a cluster of 2 W atoms on a single layer of 1T-PtSe2 (most stable configuration found, no reaction with the surface) was studied in PBEsol (remark: the same calculation in r2SCAN+rVV10 missed its lab check; includes a reaction with the surface; rests on an intact structure that is metastable against reacting with the surface; the flat form isn't level), where its average adatom–adatom binding energy per atom of the cluster, isolated-adatom reference (positive = attractive) equals -2.97 eV and its detachment energy of one atom to an isolated adatom equals -5.94 eV.
Within r2SCAN, β-Ga2O3:Tl (C2/m) with [Tl] = 1.6×10²¹ cm⁻³ (4.17% of the Ga sites) (periodic array of neutral dopants, site beside 6 O, at the undoped r2SCAN lattice, site symmetry m, no spin-orbit coupling) (remark: not checked against measurements) is found to have a CB group velocity divided by that of the pristine host, corrected for supercell folding and taken at the level one electron per impurity atom would reach of 0.91, a retained spectral weight (unfolded conduction band, at the level for 1 electron/dopant) of 73 %, a relative Tl weight in conduction-band states at the one-electron-per-dopant filling level of 21 % and a pre-doping CB weight on the replaced atom at EF for 1 e⁻ per dopant of 2.0 %.
The band of the in-plane vibration of H bonded to three Cu (the higher in wavenumber of 2 such; one mode per cell) at the reacting site after the step aniline → NHPh* + H* (aniline dissociates at a bond to H) on bare copper (111) substrate (cell covering 0.9 square nanometres) was studied in rev-vdW-DF2 (remark: not checked against measurements; the product may have lower forms), where its infrared intensity per cell for polarization perpendicular to the surface equals 0.0 km/mol.
Within LAK on r²SCAN geometries, an O atom (neighbours In at 2.05 Å (which has 4 O), In at 2.16 Å (6 O), In at 2.38 Å (6 O), In at 2.41 Å (6 O); 1.82 Å from the defect) at an O vacancy (charge +2; the missing O was bonded to 3 In; nearest metals In at 2.2 Å, In at 2.4 Å, In at 2.6 Å, In at 3.2 Å and Zn at 3.3 Å) in a-In-Zn-O (cation ratio In:Zn = 2:1) (remark: such values missed their lab check; a learned potential made the glass; the sign means little, as η is near 1) is found to have a ¹⁷O QCC (C_Q) of 2.28 MHz and a quadrupolar asymmetry parameter ηQ of 0.83.
The reaction HfCp(NMe2)3 → Hf(C5H5)(NMe2)2* + NMe2* (HfCp(NMe2)3 = (cyclopentadienyl)tris(dimethylamido)hafnium) at a full inhibitor layer of butanal (bound by butanal → C4H7O* + ½ H2; 3.8 per nm²) on Ru(0001) (clean surface) (cell footprint 1.57 nm²) was studied in r²SCAN+rVV10 (remark: not checked against measurements; an unconfirmed saddle), where its ΔE‡ relative to the separated reactants equals 1.62 eV, its barrier height measured from the adsorbed state equals 2.39 eV and its transition-state energy difference between the inhibited and uninhibited surfaces (inhibited − uninhibited, each at its best site) equals 4.11 eV.
*Ta(CH3O)2(NH3) → *Ta(CH3OH)(CH3O)(NH2) on ε-TaN(10-11) (N-terminated) was studied in harmonic transition-state theory on r²SCAN+rVV10//rev-vdW-DF2 (remark: the same calculation in rev-vdW-DF2 missed its lab check on barriers), where its log10 k_fwd (s⁻¹) at 200 °C equals 0.1, its log10 k_fwd (s⁻¹) at 300 °C equals 2.3, its log10 k_fwd (s⁻¹) at 400 °C equals 3.8 and its log10(k_rev/s⁻¹) at 300 °C equals 5.9.
polar orthorhombic (Pca21) HfO2 with Ti on 6.25% of the cation sites ((111) film at 0% biaxial strain, one quasi-random Hf30Ti2O64 cell, uniform polarization reversal with the polar and spacer layers swapping roles) was studied in r²SCAN+rVV10, where its V/N_cation at the transition state equals 34.45 Å^3 and its calculated band gap Eg (at the transition state) equals 3.84 eV.
MoO2Cl2 adsorbed on a full inhibitor layer of HCOOH (bound by HCOOH + OH* → CHO2* + H2O; 4.5 per nm²), less one molecule per cell, on amorphous Al2O3 with 7.2 OH per nm² (1.11 nm² cell) was studied in rev-vdW-DF2//r²SCAN+rVV10 (remark: not checked against measurements; one patch of a glass that a learned potential made; the slab has a lower form), where its E_ads of the molecule (negative = bound) equals -0.73 eV.
an anatase cell of 16 TiO2 units with 2 Ga and 1 Mo occupying Ti positions (lowest in energy of the arrangements tried, relaxed to σij = 0, P-4m2 space group, indexed on the ideal anatase cell with a ≤ b) was studied in r²SCAN+rVV10 (remark: this method missed its lab check), where its soft-mode frequency (E ∥ a) equals 255 1/cm, its b-axis soft-mode frequency equals 255 1/cm, its soft-mode frequency (E ∥ c) equals 328 1/cm, its soft-mode fraction of the ionic dielectric constant along a equals 0.54, its soft-mode fraction of the ionic dielectric constant along b equals 0.54 and its Δε_soft/ε_ion along c equals 0.52.
Ta(CH3CH(CH2)CH3)(CH3)3Cl adsorbed on Al-terminated Al3Ta(110) was studied in rev-vdW-DF2 (remark: some starts fell apart, so it may be short-lived), where its Ta–Cl bond distance in the adsorbate equals 2.67 Å.
A boron-for-nitrogen substitution (BN) in wurtzite GaN (P63mc) was studied in r²SCAN with HSE06 band edges (remark: an unsure finite-size correction; the host's gap may be too narrow), where its (0/4+) transition level above the valence band equals 1.15 eV and its (0/4+) transition level below the conduction band equals 2.06 eV.
The reaction SiHCl3(g) → SiHCl2* + Cl* (dissociative adsorption; SiHCl2 goes to the Ge atom and Cl to the Si atom) at the two atoms of one dimer (bare Si and bare Ge) on otherwise H-covered Si(001)-2×1 (2.36 nm² cell) was studied in transition-state theory on r²SCAN+rVV10 (remark: this method missed its lab check on barriers), where its lg(r/s⁻¹) per free surface site, gas → TS, 1 Torr, 400 °C equals 1.7, its lg(r/s⁻¹) per free surface site, gas → TS, 1 Torr, 600 °C equals 1.6, its lg(r/s⁻¹) per free surface site, gas → TS, 1 Torr, 800 °C equals 1.6, its lg(r/s⁻¹) per free surface site, gas → TS, 1 Torr, 1000 °C equals 1.6, its log k (base 10, s⁻¹) referenced to the adsorbed state, T = 400 °C equals 10.0 and its log k (base 10, s⁻¹) referenced to the adsorbed state, T = 600 °C equals 10.4.
Within PBEsol ΔSCF on r²SCAN+rVV10 geometries, an O atom (bonded to H and C) of intact adsorbed CF3COOH on bare Si(100) slab with p(2×2) dimer buckling (adsorbate coverage of 0.85 per nm²) (remark: not checked against measurements; at best metastable, as a reacted form is lower) is found to have an O 1s core-electron binding energy shift (ΔCEBE) relative to the O with bonded neighbours H and C in CF3COOH vapour of -3.32 eV.
Within PBEsol on r²SCAN+rVV10 geometries, rutile-phase TiO2 doped substitutionally with 1 N in place of O and interstitially with 1 H per 8 formula units (lowest in energy of the arrangements tried, relaxed to σij = 0, Cm space group, indexed on the ideal rutile cell with a ≤ b) (remark: not checked against measurements) is found to have a site-averaged aa component of the Ti Born effective charge tensor of 5.99 e, a bb component of the Born effective charge tensor averaged over Ti sites of 6.24 e, a mean Z*cc(Ti) of 7.41 e, a site-averaged aa component of the O Born effective charge tensor of -3.04 e, a bb component of the Born effective charge tensor averaged over O sites of -3.14 e and a mean Z*cc(O) of -3.74 e.
Within r²SCAN ΔSCF on r²SCAN+rVV10 geometries, a surface Mo atom (bonded to O and 10 Mo, and to 2 O and Ru of the adsorbate; 1.0 Å below the adsorbate-free surface's top heavy atom) beside reacted RuO4 (split into O3Ru (on Mo) and O (on Mo)) on Mo(110) surface with a 1/2 ML (2×1) oxygen overlayer in threefold sites (adsorbate coverage of 0.89 per nm²) (remark: its lab check passed, but had no case like this; other products may be lower) is found to have a Mo 3d5/2 BE (vs. EF, one-point calibration to experiment) of 228.42 eV, an EB(Mo 3d5/2) − EB(substrate Mo 3d5/2) of 0.53 eV, a Mo 3d5/2 core-level shift excluding final-state screening, relative to the same line of the substrate of 0.58 eV and a final-state component of the Mo 3d5/2 CLS (referenced to the substrate line) of -0.05 eV.
Within r²SCAN+rVV10, Hf0.5Zr0.5O2 (polar orthorhombic, No. 29) doped with Ga and Ta on 3.12% and 3.12% of the cation sites respectively (all stresses relaxed to zero, one SQS model Hf15Zr15GaTaO64, homogeneous (not domain-wall) switching with polar and spacer layers swapped) (remark: not checked against measurements; another path to the same state is lower) is found to have a ferroelectric switching energy barrier of 75.6 meV per formula unit.
A Si dangling bond (backed by three Si, a model of the Pb1 centre) near the interface of SiO2 layer on Si(001) (model no. 2) (1.1 Å into the Si from interface 2, total charge -1, reaction: Si-H + H in a bond of the channel → bare Si + H2) was studied in HSE06 (remark: one path at one site in one model; the bonds that change differ from those named; this method missed its lab check), where its Ea (forward) equals 0.68 eV, its reverse barrier equals 0.70 eV and its reaction energy equals -0.02 eV.
Within ωB97M-V/C-PCM//B3LYP-D4, the Si–O bond-breaking reaction of the SiO2 model cluster SiF3-OSi(OH)3 with HF and HCl in water (3 extra explicit H2O, [preassociated etchant] = 1 M, associative mechanism) (remark: this method missed its lab check) is found to have a Gibbs free energy barrier at 25 °C (largest rise from the reactants or any preceding minimum) of 41.5 kJ/mol and a common logarithm of the transition-state theory (TST) rate per bond per second with 1 molar pre-associated etchant at 25 °C of 5.5.
Within HSE06, a titanium–nitrogen defect pair (TiHf–NO) in ferroelectric orthorhombic HfO2 (lowest-energy structure taken separately for each charge) (remark: not checked against measurements) is found to have a change in defect formation energy at -1.5% volumetric strain under hydrostatic deformation, charge state +1, Fermi level at the VBM of -30 meV, a change in defect formation energy at +1.5% volumetric strain under hydrostatic deformation, charge state +1, Fermi level at the VBM of 13 meV, a change in defect formation energy at -2% biaxial strain in the (001) plane for charge state +1, with the Fermi level at the VBM of -146 meV, a change in defect formation energy at +2% biaxial strain in the (001) plane for charge state +1, with the Fermi level at the VBM of 56 meV, a formation energy relative to the unstrained crystal at -1% strain under [100] uniaxial stress, charge +1, Fermi energy at the valence band edge of -49 meV and a formation energy relative to the unstrained crystal at +1% strain under [100] uniaxial stress, charge +1, Fermi energy at the valence band edge of 38 meV.
A surface Al atom (bonded to 6 Ni and 2 Al, and to 2 F of the adsorbate; 0.5 Å above the adsorbate-free surface's top heavy atom) beside reacted WF6 (split into F5W (on Al and Ni) and F (on Al)) on clean NiAl(110) surface (adsorbate coverage of 1.08 per nm²) was studied in r²SCAN ΔSCF on r²SCAN+rVV10 geometries (remark: its lab check passed, but had no case like this; other products may be lower), where its EB(Al 2p3/2) − EB(substrate Al 2p3/2) equals 1.24 eV, its Al 2p3/2 core-level shift excluding final-state screening, relative to the same line of the substrate equals 1.12 eV and its final-state component of the Al 2p3/2 CLS (referenced to the substrate line) equals 0.12 eV.
the reaction SiCl2F* → SiClF* + Cl* on Si-terminated tetragonal MoSi2(112) was studied in optB88-vdW//rev-vdW-DF2 (remark: the same calculation in rev-vdW-DF2 missed its lab check; the saddle has no imaginary mode on a rigid slab), where its energy barrier for the surface reaction from the adsorbed initial state equals 0.27 eV.
Mg on Hf's site in HfZrO4 (Pc) (polar orthorhombic phase, Hf and Zr in alternate (001) planes, charge -1, spin 1/2, about C1 symmetry, nucleus: Mg with 6 O at 2.10 to 2.21 Å, part of the defect, 2.11 Å from the atom with the most spin) was studied in HSE06, where its ²⁵Mg quadrupolar coupling constant CQ equals 4.70 MHz, its electric field gradient asymmetry parameter equals 0.83, its spin density integrated over the atom's Voronoi cell equals -0.005 electrons, its Ns↑ − Ns↓ in the atom's PAW sphere equals -0.001 electrons and its site-projected net spin of p character (PAW sphere) equals -0.001 electrons.
A surface O atom (bonded to 2 Y, and to Hf of the adsorbate; 0.3 Å above the adsorbate-free surface's top heavy atom) beside the adsorbed product of the step O-H* + HfCl4 → O-HfCl3* + HCl on hydroxylated bixbyite Y2O3(111), with 3.1 bridging OH per nm² (coverage 0.52 per nm²) was studied in PBEsol ΔSCF on r²SCAN+rVV10 geometries (remark: its lab check passed, but had no case like this; the product may have lower forms), where its O 1s core-electron binding energy (CEBE) from the adsorbate-free substrate's vacuum level on a scale anchored to one measured line equals 533.35 eV and its EB(O 1s) − EB(substrate O 1s) equals 0.21 eV.
ZrP (Fm-3m) was studied in LAK (remark: not checked against measurements), where its ρ₀λ product (constant mean free path approximation) equals 9.51 ×10⁻¹⁶ Ω m².